{"formula": "Sn3Cu2In", "sg": "P-6m2", "xc": "r2SCAN meta-GGA", "crystal density [g/cm^3]": 7.629, "average nearest-neighbor distance [Å]": 2.827, "a [Å]": 3.352, "c [Å]": 13.38, "avg. NN distance at the Sn site (12 neighbors) [Å]": 3.281}
{"formula": "Ca2YAuO6", "sg": "Fm-3m", "xc": "r2SCAN meta-GGA", "crystal density [g/cm^3]": 5.617, "average nearest-neighbor distance [Å]": 2.156, "a [Å]": 8.175, "avg. NN distance at the Ca site (12 neighbors) [Å]": 2.892}
{"formula": "Sr3Ca3GeO8", "sg": "C2/m", "xc": "r2SCAN meta-GGA", "crystal density [g/cm^3]": 4.209, "average nearest-neighbor distance [Å]": 2.213, "a [Å]": 9.702, "b-axis lattice constant [Å]": 9.721, "c [Å]": 6.813, "∠(a, c) of the conventional cell [degrees]": 134.2}
{"formula": "In₃GaP₃As", "sg": "Cm", "xc": "r2SCAN meta-GGA", "crystal density [g/cm^3]": 4.846, "average nearest-neighbor distance [Å]": 2.478, "a [Å]": 13.69, "b-axis lattice constant [Å]": 4.126, "c [Å]": 7.167, "∠(a, c) of the conventional cell [degrees]": 99.89}
{"formula": "SnTe", "sg": "P63/mmc", "xc": "DFT (PBEsol)", "crystal density [g/cm^3]": 5.237, "average nearest-neighbor distance [Å]": 3.077, "a [Å]": 5.329, "c [Å]": 6.350, "shortest Sn nearest-neighbor distance [Å]": 3.077, "experiment": "SnTe (rock salt, Fm-3m): density 6.44 g/cm³ (300 K)"}
{"formula": "GaAl3B2P6", "sg": "P3m1", "xc": "r2SCAN meta-GGA", "crystal density [g/cm^3]": 2.830, "average nearest-neighbor distance [Å]": 2.175, "a [Å]": 3.657, "c [Å]": 18.15, "average distance from the P site to its first coordination shell [Å]": 2.247}
{"formula": "Ga₂Ge", "sg": "C2/m", "xc": "DFT (PBEsol)", "remark": "doubtful: the cells may differ in a second way, such as a distortion that only some of them made, so their differences needn't come from the stated change", "crystal density [g/cm^3]": 6.502, "average nearest-neighbor distance [Å]": 2.771, "a [Å]": 5.262, "b-axis lattice constant [Å]": 2.794, "c [Å]": 7.481, "∠(a, c) of the conventional cell [degrees]": 99.96}
{"formula": "AlSb₃S₂Se₄", "sg": "Cm", "xc": "HSE06 hybrid DFT", "crystal density [g/cm^3]": 3.363, "average nearest-neighbor distance [Å]": 2.387, "a [Å]": 13.04, "c [Å]": 8.458, "∠(a, c) of the conventional cell [degrees]": 111.0, "avg. NN distance at the Sb site (4 neighbors) [Å]": 2.736}
{"formula": "MgZnI₂", "sg": "P6₃/mmc", "xc": "r2SCAN meta-GGA", "crystal density [g/cm^3]": 3.301, "average nearest-neighbor distance [Å]": 3.223, "a [Å]": 4.149, "c [Å]": 23.18, "avg. NN distance at the Zn site (8 neighbors) [Å]": 4.141}
{"formula": "Al5N2AsSb2", "sg": "Cm", "xc": "r2SCAN meta-GGA", "crystal density [g/cm^3]": 4.290, "average nearest-neighbor distance [Å]": 2.113, "a [Å]": 12.64, "b-axis lattice constant [Å]": 3.705, "c [Å]": 9.293, "∠(a, c) of the conventional cell [degrees]": 121.1}
{"formula": "Ti2NbB2", "sg": "P4/mbm", "xc": "r2SCAN meta-GGA", "crystal density [g/cm^3]": 5.800, "average nearest-neighbor distance [Å]": 2.183, "a [Å]": 6.136, "c [Å]": 3.198, "avg. NN distance at the Nb site (12 neighbors) [Å]": 2.680}
{"formula": "Hf₂WN₃", "sg": "Immm", "xc": "r2SCAN meta-GGA", "crystal density [g/cm^3]": 14.52, "average nearest-neighbor distance [Å]": 2.205, "a [Å]": 3.126, "b-axis lattice constant [Å]": 4.463, "c [Å]": 9.555, "avg. NN distance at the W site (6 neighbors) [Å]": 2.258}
{"formula": "Ba₂CaGeTe₄", "sg": "P2/m", "xc": "r2SCAN meta-GGA", "crystal density [g/cm^3]": 5.093, "average nearest-neighbor distance [Å]": 3.236, "a [Å]": 8.125, "b-axis lattice constant [Å]": 4.679, "c [Å]": 8.158, "∠(a, c) of the conventional cell [degrees]": 109.3}
{"formula": "MoW₂B₆", "sg": "R3̄m", "xc": "r2SCAN meta-GGA", "crystal density [g/cm^3]": 11.14, "average nearest-neighbor distance [Å]": 1.945, "a [Å]": 5.238, "c [Å]": 9.943, "average distance d_avg from Mo to the 12 nearest atoms [Å]": 2.413, "average distance d_avg from W to the 12 nearest atoms [Å]": 2.406}
{"formula": "HfSnO", "sg": "P3m1", "xc": "r2SCAN meta-GGA", "crystal density [g/cm^3]": 8.200, "average nearest-neighbor distance [Å]": 2.426, "a [Å]": 3.341, "c [Å]": 6.562, "avg. NN distance at the Sn site (3 neighbors) [Å]": 3.148}
{"formula": "Y2SiGeO7", "sg": "P21/m", "xc": "r2SCAN meta-GGA", "crystal density [g/cm^3]": 4.456, "average nearest-neighbor distance [Å]": 1.769, "a [Å]": 5.167, "b-axis lattice constant [Å]": 8.061, "c [Å]": 7.437, "∠(a, c) of the conventional cell [degrees]": 110.0}
{"formula": "YC8", "sg": "P6/mmm", "xc": "r2SCAN meta-GGA", "crystal density [g/cm^3]": 3.296, "average nearest-neighbor distance [Å]": 1.560, "a [Å]": 4.994, "c [Å]": 4.315, "avg. NN distance at the Y site (12 neighbors) [Å]": 2.601}
{"formula": "AgRh₂Si", "sg": "P4/mmm", "xc": "r2SCAN meta-GGA", "crystal density [g/cm^3]": 10.09, "average nearest-neighbor distance [Å]": 2.556, "a [Å]": 2.867, "c [Å]": 6.842, "avg. NN distance at the Ag site (14 neighbors) [Å]": 2.951}
{"formula": "TaZrWSi6", "sg": "Fmm2", "xc": "r2SCAN meta-GGA", "crystal density [g/cm^3]": 7.809, "average nearest-neighbor distance [Å]": 2.627, "a [Å]": 4.655, "b-axis lattice constant [Å]": 8.195, "c [Å]": 13.93, "avg. NN distance at the Zr site (10 neighbors) [Å]": 2.727}
{"formula": "Ba₄SSe₃", "sg": "P4/mmm", "xc": "r2SCAN meta-GGA", "crystal density [g/cm^3]": 4.739, "average nearest-neighbor distance [Å]": 3.266, "a [Å]": 4.664, "c [Å]": 13.18, "avg. NN distance at the Ba site (6 neighbors) [Å]": 3.297}
{"formula": "MgCd₂SnO₄", "sg": "R3m", "xc": "r2SCAN meta-GGA", "crystal density [g/cm^3]": 5.702, "average nearest-neighbor distance [Å]": 2.124, "a [Å]": 3.460, "c [Å]": 36.39, "avg. NN distance at the Sn site (4 neighbors) [Å]": 2.317}
{"formula": "Al₄NAs₃", "sg": "Pmm2", "xc": "r2SCAN meta-GGA", "crystal density [g/cm^3]": 3.786, "average nearest-neighbor distance [Å]": 2.186, "a [Å]": 3.778, "b-axis lattice constant [Å]": 7.677, "c [Å]": 5.243, "average distance from the Al site to its first coordination shell [Å]": 2.210}
{"formula": "Zr2VMn", "sg": "R-3m", "xc": "DFT (PBEsol)", "crystal density [g/cm^3]": 7.176, "average nearest-neighbor distance [Å]": 2.781, "a [Å]": 4.536, "c [Å]": 11.23, "avg. NN distance at the Mn site (8 neighbors) [Å]": 2.788}
{"formula": "Ca₂Ga₂S₅", "sg": "P3̄m1", "xc": "HSE06+D3", "crystal density [g/cm^3]": 3.080, "average nearest-neighbor distance [Å]": 2.416, "a [Å]": 3.844, "c [Å]": 16.00, "avg. NN distance at the Ca site (6 neighbors) [Å]": 2.760}
{"formula": "Ba₂ScAuO₄", "sg": "P4/mmm", "xc": "r2SCAN meta-GGA", "crystal density [g/cm^3]": 6.794, "average nearest-neighbor distance [Å]": 2.217, "a [Å]": 4.127, "c [Å]": 8.332, "avg. NN distance at the Au site (2 neighbors) [Å]": 1.994}
{"formula": "InAuCu₂Sn₈", "sg": "I4/mmm", "xc": "r2SCAN meta-GGA", "crystal density [g/cm^3]": 7.689, "average nearest-neighbor distance [Å]": 2.844, "a [Å]": 6.568, "c [Å]": 13.90, "avg. NN distance at the In site (8 neighbors) [Å]": 3.050}
{"formula": "Mg₂Y₂AgAu₃", "sg": "I4mm", "xc": "r2SCAN meta-GGA", "crystal density [g/cm^3]": 9.350, "average nearest-neighbor distance [Å]": 2.926, "a [Å]": 4.868, "c [Å]": 13.87, "average distance d_avg from Au to the 14 nearest atoms [Å]": 3.187, "average distance d_avg from Ag to the 14 nearest atoms [Å]": 3.191}
{"formula": "Ti3Al", "sg": "I4/mmm", "xc": "r2SCAN meta-GGA", "crystal density [g/cm^3]": 4.257, "average nearest-neighbor distance [Å]": 2.799, "a [Å]": 3.959, "c [Å]": 8.492, "avg. NN distance at the Al site (12 neighbors) [Å]": 2.868, "experiment": "Ti3Al (α2, P63/mmc): density 4.28 g/cm³"}
{"formula": "Ru₃Al₅", "sg": "P6̄m2", "xc": "r2SCAN meta-GGA", "crystal density [g/cm^3]": 6.293, "average nearest-neighbor distance [Å]": 2.566, "a [Å]": 2.875, "c [Å]": 16.15, "avg. NN distance at the Ru site (12 neighbors) [Å]": 2.707}
{"formula": "In2Ga2Al2Sb5As", "sg": "P1", "xc": "HSE06 hybrid DFT", "crystal density [g/cm^3]": 5.142, "average nearest-neighbor distance [Å]": 2.615, "a [Å]": 7.578, "b-axis lattice constant [Å]": 7.595, "c [Å]": 7.600, "average distance d_avg from As to the 4 nearest atoms [Å]": 2.549}
{"formula": "BaLaCu2Ge2", "sg": "P-3m1", "xc": "r2SCAN meta-GGA", "crystal density [g/cm^3]": 6.311, "average nearest-neighbor distance [Å]": 2.765, "a [Å]": 4.271, "c [Å]": 9.137, "avg. NN distance at the La site (12 neighbors) [Å]": 3.231}
{"formula": "Ge₃SbGaTe₆", "sg": "R3m", "xc": "r2SCAN+rVV10", "crystal density [g/cm^3]": 6.291, "average nearest-neighbor distance [Å]": 2.848, "a [Å]": 4.127, "c [Å]": 63.09, "avg. NN distance at the Sb site (6 neighbors) [Å]": 3.055}